Computed values

Task: estimate the DD-r²SCANH with spin-orbit coupling result for ThP₂O₇ (space group R-3).
Answer: minimum direct energy gap less the fundamental gap with the dielectric-dependent hybrid DD-r²SCANH 0.00 eV

Q: What does DD-r²SCANH with spin-orbit coupling give for Na₂CdSe₂ (space group Cmc2₁)?
A: The minimum direct energy gap less the fundamental gap with the dielectric-dependent hybrid DD-r²SCANH is 0.00 eV.

Q: What does DD-r²SCANH with spin-orbit coupling give for TlAsF₆ (space group R-3m)?
A: The minimum direct energy gap less the fundamental gap with the dielectric-dependent hybrid DD-r²SCANH is 0.17 eV.

Task: estimate the DD-r²SCANH with spin-orbit coupling result for KLiTe (space group P4/nmm).
Answer: minimum direct energy gap less the fundamental gap with the dielectric-dependent hybrid DD-r²SCANH 0.00 eV

Q: What does DD-r²SCANH with spin-orbit coupling give for SrLaO₂I (space group Cmcm)?
A: The minimum direct energy gap less the fundamental gap with the dielectric-dependent hybrid DD-r²SCANH is 0.05 eV.

Task: estimate the DD-r²SCANH with spin-orbit coupling result for LiAgTe₂F₁₀ (space group P-1).
Answer: minimum direct energy gap less the fundamental gap with the dielectric-dependent hybrid DD-r²SCANH 0.03 eV

Q: What does DD-r²SCANH give for NaBeP (space group P-6m2)?
A: The minimum direct energy gap less the fundamental gap with the dielectric-dependent hybrid DD-r²SCANH is 1.09 eV.

Q: What does DD-r²SCANH with spin-orbit coupling give for t-ZrO₂?
A: The minimum direct energy gap less the fundamental gap with the dielectric-dependent hybrid DD-r²SCANH is 0.08 eV.

Q: What does DD-r²SCANH with spin-orbit coupling give for Cu₂MoSe₄ (space group I-42m)?
A: The minimum direct energy gap less the fundamental gap with the dielectric-dependent hybrid DD-r²SCANH is 0.25 eV.

Task: estimate the DD-r²SCANH with spin-orbit coupling result for RbLiBeF4 (space group P63).
Answer: minimum direct energy gap less the fundamental gap with the dielectric-dependent hybrid DD-r²SCANH 0.04 eV

Task: estimate the DD-r²SCANH with spin-orbit coupling result for Li₂Mg₂W₂O₉ (space group P-3c1).
Answer: minimum direct energy gap less the fundamental gap with the dielectric-dependent hybrid DD-r²SCANH 0.07 eV

Q: What does DD-r²SCANH with spin-orbit coupling give for LaSeBr (space group P4/nmm)?
A: The minimum direct energy gap less the fundamental gap with the dielectric-dependent hybrid DD-r²SCANH is 0.16 eV.

Task: estimate the DD-r²SCANH with spin-orbit coupling result for KAuF₄ (space group Cc).
Answer: minimum direct energy gap less the fundamental gap with the dielectric-dependent hybrid DD-r²SCANH 0.00 eV

Q: What does DD-r²SCANH give for K2LiScP2 (space group Ibam)?
A: The minimum direct energy gap less the fundamental gap with the dielectric-dependent hybrid DD-r²SCANH is 0.02 eV.

Task: estimate the DD-r²SCANH with spin-orbit coupling result for CuGaI₂Br₂ (space group P-4).
Answer: minimum direct energy gap less the fundamental gap with the dielectric-dependent hybrid DD-r²SCANH 0.00 eV

Q: What does DD-r²SCANH with spin-orbit coupling give for PbIF (space group P4/nmm)?
A: The minimum direct energy gap less the fundamental gap with the dielectric-dependent hybrid DD-r²SCANH is 0.00 eV.